DFT results

Zr$_{2}$TiS$_{4}$Se$_{2}$ [Cm], 2D slab, 1 layer
functional: HSE06+D3(BJ)
computed minimum direct band gap: 1.376 eV